Computed values

gaseous SiHFBr2, name: dibromofluorosilane | binary-encounter-Bethe (BEB) theory on Hartree-Fock orbitals with an ωB97M-V threshold (remark: not checked against measurements) | peak total electron-impact ionization cross section: 11.0 Å² | electron energy at the peak of the ionization cross section: 70 eV
tetragonal BaTiO3 (P4mm), Ni on Ti's site | DFT (r2SCAN) (remark: the perfect host is probably unstable at 0 K) | Bader charge of the Ni atom (defect charge 0): 1.52 e | Bader charge of the Ni atom (defect charge -2): 1.31 e
net ALD reaction TiI4(g) + 8 SiH3Cl(g) → TiSi2(s) + 12 H2(g) + 2 SiI2(g) + 4 SiCl2(g) | r2SCAN+rVV10//rev-vdW-DF2 (remark: this method missed its lab check, putting depositions too far uphill) | electronic reaction energy: 9.76 eV | reaction free energy with each gas at 1 bar (200 °C): 3.87 eV | reaction free energy with each gas at 1 bar (300 °C): 2.78 eV | reaction free energy with each gas at 1 bar (400 °C): 1.68 eV
[Cu(C6H4O2)2]²⁻ anion in water, square planar, doublet, ligand bound by 4 phenolic O; ligand, in any protonation state: catecholate | ωB97M-V/SMD//B3LYP-D4 with no outer waters | Wiberg bond order from Cu to the ligand's phenolic O: 0.23
unimolecular gas-phase decomposition of Ru(N2) to Ru + N2 | CCSD(T)//ωB97X-D3(BJ) (remark: not checked against measurements; an atom's spin-orbit lowering may be too small) | bond dissociation energy at 0 K: 0.45 eV
Pd3In (Pm-3m) | DFT (PBEsol) | lattice constant a: 3.9699 Å
unsupported ultrathin film of alpha-phase Al2O3 (corundum, R-3c) consisting of 8 cation layers parallel to (0001), 1 O removed from each face of the 20 Å² slab cell with 2 F added for each one, indexed using cell edges of 4.8, 4.8 and 13.0 Å | r2SCAN+rVV10 (remark: not checked against measurements; the k-mesh can miss a band edge) | ionisation energy (mean of both faces): 10.34 eV | electron affinity (mean of both faces): 3.62 eV | theoretical band gap (counting any surface states): 6.7 eV
intermediate (INT) along the aqueous-phase pathway for Si–N bond breaking by the OH⁻ anion in the Si(NH2)3-NHBH2 cluster model of SiBN, 3 further explicit waters, etchant at 1 mol/L, associative path; at this point: adduct | B3LYP-D4/C-PCM | Si-N distance (bond to the leaving group): 1.898 Å | Si-O distance (new bond): 1.828 Å | angle between the new bond and the bond to the leaving group: 175 degrees
β-silicon nitride, pair made of carbon at the nitrogen position and a nitrogen vacancy defect, charge -1, spin 1/2, on the N site with 3 Si at a mean 1.73 Å and the N site with 3 Si at a mean 1.74 Å, about Cs symmetry, nucleus: C with 3 Si at 1.78 Å, part of the defect, 2.87 Å from the atom with the most spin | r2SCAN on HSE06 geometries | net spin on the atom (in its Voronoi cell): 0.007 electrons
amorphous HfO2 with 6.7 OH per nm², reaction O-[C3H9Si]* + Hf(NEtMe)4 → O-Hf(NEtMe)3* + [C3H9Si]NEtMe (Hf(NEtMe)4 = tetrakis(ethylmethylamido)hafnium) at a full inhibitor layer of (dimethylamino)trimethylsilane (bound by SiMe3(NMe2) + H* → SiC3H9* + C2H7N; 2.5 per nm²), less one molecule per cell,, 1.19 nm² cell, gas at 10 Pa | transition-state theory on ωB97M-V//r2SCAN+rVV10 (remark: not checked against measurements; crowded by its periodic images; one patch of a glass that a learned potential made; other bonds change too; with estimated vibrations) | log10 of the rate constant of the reaction from the adsorbed state in s⁻¹ (250 °C): -4.5
CH3CHCH2(ads) on nitrogen-terminated ε-TaN(10-11) | optB88-vdW//rev-vdW-DF2 (remark: the same calculation in rev-vdW-DF2 missed its lab check) | adsorption energy (negative if bound): -2.04 eV | formation energy (against CH4(g) and H2(g)): 0.76 eV
iridium monosilicide (Pnma), Ir-rich by 0.2 at.% | RPBE + dilute-defect thermodynamics (remark: the same calculation in r2SCAN missed its lab check on diffusion in compounds; the perfect crystal would probably distort at 0 K; the crystal distorts easily, so it may depend on the cell; may not be converged with the cell's size) | effective activation energy at 300 °C of diffusion by the Si interstitial, formation plus migration (along c): 4.28 eV
clean Ru(0001) surface, reaction Si(nPr)(OMe)3 → C6H15O3Si* + H* (by C-H scission; Si(nPr)(OMe)3 = trimethoxy(propyl)silane), surface cell area 1.01 nm², p = 10 Pa | transition-state theory on optB88-vdW//r2SCAN+rVV10 (remark: r2SCAN+rVV10 missed its lab check on sticking probabilities; assumes that the H is carried off; with estimated vibrations) | log10 of the net rate per site in s⁻¹, ignoring competing reactions (150 °C): 4.2 | log10 of the net rate per site in s⁻¹, ignoring competing reactions (250 °C): 4.1 | log10 of the net rate per site in s⁻¹, ignoring competing reactions (350 °C): 3.0 | log10 of the net rate per site in s⁻¹, ignoring competing reactions (450 °C): 1.9
gas-phase dissociative electron attachment e⁻ + InMe(CF3) → InMe + CF3⁻ | CCSD(T)//ωB97X-D3(BJ) (remark: not checked against measurements) | thermochemical threshold energy at 0 K: -0.63 eV
Al-doped tetragonal (P42/nmc) HfO2 with Al on 6.25% of cation sites and compensating vacancies on 1.56% of O sites, lattice-matched to the polar phase's (111) plane under -3% biaxial strain, own minimum-energy orientation, cation disorder from a single Hf30Al2O63 SQS | r2SCAN+rVV10 (remark: this method missed its lab check; the tetragonal cell is distorted, and is tetragonal only on average) | mean static permittivity (at fixed strain): 20.7 | static permittivity normal to the film (at fixed strain, with its fourfold axis at about 55° to the film's normal): 20.1 | lowest principal static permittivity (at fixed strain): 16.7 | middle principal static permittivity (at fixed strain): 20.4 | highest principal static permittivity (at fixed strain): 25.1
amorphous In-Ga-Zn oxide (In:Ga:Zn = 2:1:2), O atom (bonded to 1 In and 2 Zn; to 2 In and 2 Zn without the defect; 3.64 Å from the defect) at interstitial H (charge +1; as a hydroxyl; nearest metals In at 2.6 Å, In at 2.7 Å, Zn at 2.7 Å, Zn at 2.8 Å and Zn at 3.0 Å) | LAK on r2SCAN geometries (remark: such values missed their lab check; a learned potential made the glass; the sign means little, as η is near 1) | quadrupole coupling C_Q of ¹⁷O: -4.30 MHz
OH-terminated amorphous SiO2 (4.1 OH/nm²), reaction O-H* + (O)2AlMe* → (O)3Al* + CH4 (later ligand exchange; following O-H* + AlMe3 → O-AlMe2* + CH4 and then O-H* + O-AlMe2* → (O)2AlMe* + CH4; the grafted Al is bonded to two O and one OH of the surface), cell cross-section 1.45 nm² parallel to the surface | transition-state theory on ωB97M-V//r2SCAN+rVV10 with a CCSD(T) cluster correction (remark: r2SCAN+rVV10 missed its lab check on barriers; one patch of a glass that a learned potential made) | log10 of the rate constant of crossing the barrier in s⁻¹ (100 °C): -2.3 | log10 of the rate constant of crossing the barrier in s⁻¹ (200 °C): 0.8 | log10 of the rate constant of crossing the barrier in s⁻¹ (300 °C): 2.8 | log10 of the rate constant of crossing the barrier in s⁻¹ (400 °C): 4.2
one iridium atom on free-standing graphene with a double vacancy whose 4 edge atoms are replaced by oxygen, adatom at its binding site | r2SCAN+rVV10 | Bader charge of Ir: 0.03 e | Hirshfeld moment of Ir: 1.37 μB | net spin moment: 1 μB | shortest Ir-C distance: 2.00 Å
OH adsorbed on monolayer MoS2 (freestanding), adsorbed without dissociation, 0.72/nm² | HSE06-D3//r2SCAN+rVV10 (remark: not checked against measurements) | adsorption energy (negative if bound): -0.38 eV
clean Mo(110) surface, reaction C4H4N* + H2 → pyrrole + H* at a full inhibitor layer of pyrrole (bound by pyrrole → C4H4N* + ½ H2; 4.6 per nm²), cell footprint 1.54 nm² | r2SCAN+rVV10 (remark: this method missed its lab check on layers' densities and losses; a higher saddle may lie on the way) | activation barrier (from the adsorbed state): 0.68 eV | transition-state energy (relative to the separated reactants): 0.60 eV | largest barrier from a minimum on the path itself: 1.44 eV
Cu at the coincidence interface of Mo(110) with Ru(0001), one solute atom per 1.05 nm², matched at 15:16 surface cells, rotated by 24.7°, Ru strained by 3% and 0.9% | DFT (PBEsol) (remark: the same calculation in r2SCAN missed its lab check; an idealized interface, with no sites tried inside the Ru) | Rice-Wang change in the work of separation per solute atom (negative if embrittling) (solute on the Mo fracture surface): -0.21 eV
arsenic triselenide (C2/m), hydrogen interstitial | hybrid DFT (HSE06) | distance from the H atom to its nearest neighbour, Se (charge +1): 1.47 Å | distance from the H atom to its nearest neighbour, Se (charge -1): 1.50 Å
copper (Fm-3m), nitrogen interstitial, N absorbed from N2 gas into its preferred site, coordinated to 6 Cu | PBEsol on rescaled r2SCAN geometries (remark: the same calculation in r2SCAN missed its lab check on heats of solution) | solution energy (without zero-point energy): 1.88 eV | solution energy (with zero-point energy from r2SCAN): 1.90 eV
surface reaction Ti(CH3)Cl3* + AlI2* → Ti(CH3)Cl2* + AlClI2* on the Al-terminated γ-TiAl(110) surface | rev-vdW-DF2 | Ti-Cl distance in the transition state (breaking bond): 3.47 Å | Cl-Al distance in the transition state (forming bond): 2.27 Å | magnitude of the transition state's imaginary frequency (rigid slab): 14 cm-1 | net Bader charge on the adsorbate in the transition state: -2.24 e | zero-point correction to the forward barrier: -0.03 eV